DFT results

transition-state theory on r2SCAN+rVV10 predicts that the reaction O-H* + Ru(cymene)(chd) → O-Ru(chd)(cymene·H)* (Ru(cymene)(chd) = (1,3-cyclohexadiene)(p-cymene)ruthenium) at a full inhibitor layer of (dimethylamino)trimethylsilane (bound by SiMe3(NMe2) + H* → SiC3H9* + C2H7N; 2.8 per nm²), less one molecule per cell, on amorphous SiO2 with 4.1 OH/nm² (surface cell area 1.45 nm², p = 10 Pa) (remark: not checked against measurements; one patch of a glass that a learned potential made; the product can fall back, so it assumes a further step that takes 1 s; the slab has a lower form; with estimated vibrations) has a log10 of the net turnover frequency in s⁻¹ at 150 °C, neglecting competing reactions of -22.0, a log10 of the net turnover frequency in s⁻¹ at 250 °C, neglecting competing reactions of -20.9 and a log10 of the net turnover frequency in s⁻¹ at 350 °C, neglecting competing reactions of -20.2.